Simulation summary

Nb2Ni3S8 [Pbam, #55] by r²SCAN → enthalpy of formation -0.86 eV per atom
HfBO [P-3m1, #164] by r2SCAN+rVV10 → enthalpy of formation -2.09 eV per atom